First-principles data

According to HSE06 hybrid DFT, the lanthanum actinium aluminum oxide LaAcAl2O6 (space group P4/mmm, No. 123) has a volume per atom of 11.1 Å³/atom. At the r2SCAN meta-GGA level, NaLi2Ga intermetallic (space group Fm-3m, No. 225) shows a volume per atom of 19.1 Å³/atom. According to r2SCAN meta-GGA, the barium bismuth oxide Ba6Bi7O21 (space group R-3, No. 148) has a volume per atom of 16.6 Å³/atom. According to HSE06 hybrid DFT, AlTi2AsO8 (space group C222) has a volume per atom of 10.6 Å³/atom.